Relaxed structures from a DFT study of SiHCl3 adsorbed on Si-terminated TaSi2(10-12) precovered with 11.8 Si per nm²

They can include metastable forms and reference structures, such as a clean host or a free molecule. Learned potentials proposed many of the starting structures, and made any amorphous part.

A slab (Cl3HSi79Ta27), relaxed in rev-vdW-DF2 with the first 45 atoms held:
110
Lattice="14.3049 0 0 -4.6427 10.6756 0 0 0 27.5" pbc="T T F"
Si 10.787 1.638 6
Si 6.519 2.264 6.038
Si -0.298 5.197 6
Si 9.74 5.822 6.038
Si 2.923 8.755 6
Si -1.344 9.381 6.038
Si 13.721 0.529 6.488
Si 2.636 4.087 6.488
Si 5.857 7.646 6.488
Ta 8.317 0.564 6.88
Si 4.068 1.101 6.86
Ta 11.538 4.123 6.88
Si 7.289 4.66 6.86
Ta 0.454 7.681 6.88
Si 10.509 8.218 6.86
Ta 0.257 3.004 7.31
Ta 3.478 6.563 7.31
Ta 6.698 10.121 7.31
Ta 1.67 0.107 7.74
Ta 4.891 3.665 7.74
Ta 8.112 7.224 7.74
Si 9.069 3.049 7.759
Si -2.015 6.607 7.759
Si 1.205 10.166 7.759
Si 12.182 1.921 8.132
Si 1.098 5.48 8.132
Si 4.319 9.038 8.132
Si 6.761 2.045 8.581
Si 2.493 2.671 8.62
Si 9.981 5.604 8.581
Si 5.714 6.229 8.62
Si -1.103 9.162 8.581
Si 8.935 9.788 8.62
Si 9.695 0.936 9.069
Si -1.389 4.494 9.069
Si 1.831 8.053 9.069
Si 0.042 1.508 9.442
Si 3.263 5.067 9.442
Si 6.483 8.625 9.442
Ta 4.291 0.971 9.461
Ta 7.512 4.53 9.461
Ta 10.733 8.088 9.461
Ta 10.536 3.411 9.891
Ta -0.548 6.97 9.891
Ta 2.672 10.528 9.891
Si 5.049 3.464 10.303
Si 8.242 7.004 10.286
Ta 4.081 7.638 10.334
Si -2.828 10.559 10.284
Ta 11.938 0.521 10.356
Ta 0.862 4.088 10.357
Si 8.185 2.293 10.719
Si 11.392 5.868 10.666
Si 0.306 9.413 10.7
Si 5.969 6.019 11.135
Si 9.188 9.606 11.139
Si 2.75 2.48 11.15
Si 12.788 3.101 11.198
Si 4.904 10.147 11.18
Si 1.688 6.649 11.287
Si 8.89 4.883 11.641
Si 5.675 1.345 11.654
Si -2.158 8.421 11.654
Ta 3.55 4.95 12.016
Ta 0.326 1.404 12.057
Si 10.363 1.938 12.149
Si -0.738 5.499 12.136
Ta 6.768 8.495 12.098
Si 2.451 9.025 12.102
Ta 9.72 7.376 12.331
Ta 3.224 0.227 12.362
Ta 6.52 3.801 12.418
Ta 11.104 4.502 12.835
Ta 7.858 0.884 12.932
Si 4.261 7.374 12.943
Ta 0.049 8.049 12.946
Si 12.125 0.298 13.019
Si 1.208 3.901 12.991
Si 4.194 2.652 13.227
Si -3.679 9.731 13.245
Si 7.402 6.179 13.294
Si 0.864 10.454 13.645
Si 12.881 2.661 13.656
Si 8.945 3.26 13.695
Si -2.44 6.873 13.702
Si 5.28 10.178 13.654
Si 1.93 1.702 14.197
Si 5.139 5.205 14.225
Si 8.485 8.708 14.343
Si 2.341 7.941 14.417
Si 0.192 5.85 14.496
Si 2.552 5.541 14.631
Si 9.343 6.359 14.733
Si 6.014 7.669 14.719
Si 13.915 0.508 14.77
Si 6.874 2.941 14.825
Si -1.273 9.798 14.766
Si -1.752 4.432 15.137
Si 3.76 9.682 15.45
Si 6.805 0.722 15.457
Si 3.715 2.602 15.552
Si 10.147 4.293 15.581
Si -1.264 7.592 15.591
H 10.968 1.242 16.122
Si 4.608 0.494 16.345
Si 4.01 4.83 16.369
Si 11.099 1.011 17.579
Cl 6.904 9.719 17.923
Cl 12.6 2.173 18.342
Cl 9.336 1.491 18.504

A slab (Cl3HSi79Ta27), relaxed in rev-vdW-DF2 with the first 45 atoms held:
110
Lattice="14.3049 0 0 -4.6427 10.6756 0 0 0 27.5" pbc="T T F"
Si 10.787 1.638 6
Si 6.519 2.264 6.038
Si -0.298 5.197 6
Si 9.74 5.822 6.038
Si 2.923 8.755 6
Si -1.344 9.381 6.038
Si 13.721 0.529 6.488
Si 2.636 4.087 6.488
Si 5.857 7.646 6.488
Ta 8.317 0.564 6.88
Si 4.068 1.101 6.86
Ta 11.538 4.123 6.88
Si 7.289 4.66 6.86
Ta 0.454 7.681 6.88
Si 10.509 8.218 6.86
Ta 0.257 3.004 7.31
Ta 3.478 6.563 7.31
Ta 6.698 10.121 7.31
Ta 1.67 0.107 7.74
Ta 4.891 3.665 7.74
Ta 8.112 7.224 7.74
Si 9.069 3.049 7.759
Si -2.015 6.607 7.759
Si 1.205 10.166 7.759
Si 12.182 1.921 8.132
Si 1.098 5.48 8.132
Si 4.319 9.038 8.132
Si 6.761 2.045 8.581
Si 2.493 2.671 8.62
Si 9.981 5.604 8.581
Si 5.714 6.229 8.62
Si -1.103 9.162 8.581
Si 8.935 9.788 8.62
Si 9.695 0.936 9.069
Si -1.389 4.494 9.069
Si 1.831 8.053 9.069
Si 0.042 1.508 9.442
Si 3.263 5.067 9.442
Si 6.483 8.625 9.442
Ta 4.291 0.971 9.461
Ta 7.512 4.53 9.461
Ta 10.733 8.088 9.461
Ta 10.536 3.411 9.891
Ta -0.548 6.97 9.891
Ta 2.672 10.528 9.891
Si 5.049 3.464 10.302
Si 8.244 7.004 10.286
Ta 4.081 7.638 10.334
Si -2.828 10.559 10.284
Ta 11.937 0.521 10.356
Ta 0.862 4.088 10.357
Si 8.185 2.294 10.719
Si 11.392 5.867 10.669
Si 0.305 9.413 10.7
Si 2.75 2.481 11.149
Si 5.97 6.019 11.134
Si 9.188 9.606 11.139
Si 12.788 3.102 11.198
Si 4.902 10.148 11.182
Si 1.688 6.649 11.288
Si 8.892 4.882 11.64
Si 5.674 1.347 11.653
Si -2.157 8.421 11.657
Ta 3.552 4.952 12.017
Ta 0.325 1.405 12.055
Si 10.366 1.938 12.149
Si -0.738 5.499 12.134
Ta 6.767 8.496 12.092
Si 2.452 9.025 12.103
Ta 9.721 7.376 12.332
Ta 3.223 0.228 12.361
Ta 6.518 3.802 12.414
Ta 11.105 4.5 12.841
Ta 7.855 0.886 12.932
Si 4.263 7.376 12.944
Ta 0.052 8.049 12.948
Si 12.127 0.292 13.021
Si 1.212 3.899 12.988
Si 4.193 2.651 13.228
Si -3.68 9.732 13.248
Si 7.4 6.18 13.292
Si 0.861 10.454 13.639
Si 12.879 2.655 13.655
Si 8.942 3.261 13.689
Si -2.44 6.874 13.706
Si 5.281 10.185 13.656
Si 1.926 1.701 14.195
Si 5.144 5.203 14.228
Si 8.469 8.7 14.333
Si 2.352 7.958 14.423
Si 0.193 5.838 14.487
Si 2.556 5.556 14.623
Si 9.353 6.334 14.72
Si 6.015 7.672 14.717
Si 13.91 0.505 14.774
Si 6.879 2.955 14.829
Si -1.273 9.8 14.766
Si -1.742 4.417 15.15
Si 6.794 0.733 15.45
Si 3.768 9.708 15.46
Si 3.709 2.601 15.552
Si 10.153 4.273 15.587
Si -1.249 7.59 15.585
Si 4.601 0.495 16.354
Si 4.007 4.831 16.366
Cl 10.163 8.831 17.802
Cl 7.036 10.033 17.784
Cl 7.562 6.744 18.119
Si 8.276 8.607 18.572
H 8.331 8.766 20.038

A slab (Cl3HSi79Ta27), relaxed in rev-vdW-DF2 with the first 45 atoms held:
110
Lattice="14.3049 0 0 -4.6427 10.6756 0 0 0 27.5" pbc="T T F"
Si 10.787 1.638 6
Si 6.519 2.264 6.038
Si -0.298 5.197 6
Si 9.74 5.822 6.038
Si 2.923 8.755 6
Si -1.344 9.381 6.038
Si 13.721 0.529 6.488
Si 2.636 4.087 6.488
Si 5.857 7.646 6.488
Ta 8.317 0.564 6.88
Si 4.068 1.101 6.86
Ta 11.538 4.123 6.88
Si 7.289 4.66 6.86
Ta 0.454 7.681 6.88
Si 10.509 8.218 6.86
Ta 0.257 3.004 7.31
Ta 3.478 6.563 7.31
Ta 6.698 10.121 7.31
Ta 1.67 0.107 7.74
Ta 4.891 3.665 7.74
Ta 8.112 7.224 7.74
Si 9.069 3.049 7.759
Si -2.015 6.607 7.759
Si 1.205 10.166 7.759
Si 12.182 1.921 8.132
Si 1.098 5.48 8.132
Si 4.319 9.038 8.132
Si 6.761 2.045 8.581
Si 2.493 2.671 8.62
Si 9.981 5.604 8.581
Si 5.714 6.229 8.62
Si -1.103 9.162 8.581
Si 8.935 9.788 8.62
Si 9.695 0.936 9.069
Si -1.389 4.494 9.069
Si 1.831 8.053 9.069
Si 0.042 1.508 9.442
Si 3.263 5.067 9.442
Si 6.483 8.625 9.442
Ta 4.291 0.971 9.461
Ta 7.512 4.53 9.461
Ta 10.733 8.088 9.461
Ta 10.536 3.411 9.891
Ta -0.548 6.97 9.891
Ta 2.672 10.528 9.891
Si 5.049 3.465 10.302
Si 8.244 7.005 10.288
Ta 4.081 7.638 10.336
Si -2.828 10.558 10.283
Ta 11.937 0.521 10.354
Ta 0.861 4.088 10.358
Si 8.185 2.293 10.719
Si 11.392 5.868 10.668
Si 0.306 9.413 10.701
Si 2.751 2.481 11.149
Si 5.97 6.021 11.136
Si 9.187 9.606 11.138
Si 12.787 3.101 11.198
Si 4.903 10.147 11.182
Si 1.688 6.65 11.289
Si 8.89 4.883 11.641
Si 5.674 1.347 11.651
Si -2.157 8.421 11.655
Ta 0.327 1.406 12.046
Ta 3.55 4.95 12.018
Si 10.364 1.938 12.149
Si -0.737 5.498 12.138
Ta 6.769 8.496 12.1
Si 2.452 9.025 12.104
Ta 9.719 7.376 12.335
Ta 3.223 0.228 12.359
Ta 6.519 3.803 12.414
Ta 11.103 4.501 12.838
Ta 7.854 0.885 12.932
Si 4.262 7.374 12.947
Si 12.123 0.297 13.014
Si 1.207 3.899 12.991
Ta 0.05 8.048 12.95
Si 4.196 2.65 13.228
Si -3.679 9.734 13.241
Si 7.401 6.18 13.296
Si 0.862 10.452 13.636
Si 12.885 2.66 13.657
Si 8.942 3.259 13.691
Si -2.438 6.873 13.703
Si 5.281 10.185 13.658
Si 1.926 1.699 14.193
Si 5.14 5.203 14.227
Si 2.351 7.954 14.426
Si 8.486 8.709 14.352
Si 0.193 5.849 14.499
Si 2.553 5.548 14.631
Si 13.909 0.522 14.744
Si 9.354 6.336 14.728
Si 6.016 7.668 14.721
Si 6.873 2.948 14.822
Si -1.273 9.805 14.767
Si -1.751 4.43 15.139
Si 6.787 0.729 15.451
Si 3.767 9.71 15.461
Si 3.708 2.593 15.551
Si 10.154 4.268 15.587
Si -1.261 7.597 15.59
Si 4.596 0.492 16.366
Si 4.007 4.821 16.367
Cl 0.657 3.02 17.776
Cl -3.585 10.383 18.008
Cl 12.281 1.032 18.07
Si -0.074 1.303 18.623
H 0.008 1.414 20.091

A slab (Cl3HSi79Ta27), relaxed in rev-vdW-DF2 with the first 45 atoms held:
110
Lattice="14.3049 0 0 -4.6427 10.6756 0 0 0 27.5" pbc="T T F"
Si 10.787 1.638 6
Si 6.519 2.264 6.038
Si -0.298 5.197 6
Si 9.74 5.822 6.038
Si 2.923 8.755 6
Si -1.344 9.381 6.038
Si 13.721 0.529 6.488
Si 2.636 4.087 6.488
Si 5.857 7.646 6.488
Ta 8.317 0.564 6.88
Si 4.068 1.101 6.86
Ta 11.538 4.123 6.88
Si 7.289 4.66 6.86
Ta 0.454 7.681 6.88
Si 10.509 8.218 6.86
Ta 0.257 3.004 7.31
Ta 3.478 6.563 7.31
Ta 6.698 10.121 7.31
Ta 1.67 0.107 7.74
Ta 4.891 3.665 7.74
Ta 8.112 7.224 7.74
Si 9.069 3.049 7.759
Si -2.015 6.607 7.759
Si 1.205 10.166 7.759
Si 12.182 1.921 8.132
Si 1.098 5.48 8.132
Si 4.319 9.038 8.132
Si 6.761 2.045 8.581
Si 2.493 2.671 8.62
Si 9.981 5.604 8.581
Si 5.714 6.229 8.62
Si -1.103 9.162 8.581
Si 8.935 9.788 8.62
Si 9.695 0.936 9.069
Si -1.389 4.494 9.069
Si 1.831 8.053 9.069
Si 0.042 1.508 9.442
Si 3.263 5.067 9.442
Si 6.483 8.625 9.442
Ta 4.291 0.971 9.461
Ta 7.512 4.53 9.461
Ta 10.733 8.088 9.461
Ta 10.536 3.411 9.891
Ta -0.548 6.97 9.891
Ta 2.672 10.528 9.891
Si 5.049 3.465 10.302
Si 8.244 7.005 10.288
Ta 4.081 7.638 10.336
Si -2.828 10.558 10.283
Ta 11.937 0.521 10.354
Ta 0.861 4.088 10.358
Si 8.185 2.293 10.719
Si 11.392 5.868 10.668
Si 0.306 9.413 10.701
Si 2.751 2.481 11.149
Si 5.97 6.021 11.136
Si 9.187 9.606 11.138
Si 12.787 3.101 11.198
Si 4.903 10.147 11.182
Si 1.688 6.65 11.289
Si 8.89 4.883 11.641
Si 5.674 1.347 11.651
Si -2.157 8.421 11.655
Ta 0.327 1.406 12.046
Ta 3.551 4.95 12.018
Si 10.364 1.938 12.149
Si -0.737 5.498 12.137
Ta 6.769 8.496 12.1
Si 2.452 9.025 12.104
Ta 9.719 7.376 12.335
Ta 3.223 0.228 12.359
Ta 6.519 3.803 12.414
Ta 11.103 4.501 12.838
Ta 7.854 0.885 12.932
Si 4.262 7.374 12.947
Si 12.123 0.297 13.014
Si 1.208 3.899 12.991
Ta 0.05 8.048 12.95
Si 4.196 2.65 13.228
Si -3.679 9.734 13.241
Si 7.402 6.18 13.296
Si 0.862 10.452 13.636
Si 12.885 2.66 13.657
Si 8.942 3.259 13.691
Si -2.438 6.873 13.703
Si 5.281 10.185 13.658
Si 1.926 1.699 14.193
Si 5.14 5.203 14.227
Si 2.352 7.955 14.426
Si 8.486 8.709 14.352
Si 0.193 5.848 14.499
Si 2.552 5.549 14.631
Si 13.909 0.522 14.744
Si 9.354 6.336 14.728
Si 6.016 7.668 14.721
Si 6.873 2.948 14.822
Si -1.273 9.805 14.767
Si -1.75 4.429 15.14
Si 6.787 0.73 15.451
Si 3.768 9.711 15.462
Si 3.709 2.594 15.551
Si 10.154 4.268 15.587
Si -1.261 7.597 15.589
Si 4.596 0.492 16.366
Si 4.007 4.822 16.367
Cl 0.656 2.999 17.779
Cl -3.589 10.361 18.003
Cl 12.278 1.012 18.071
Si -0.076 1.282 18.622
H 0.007 1.389 20.091
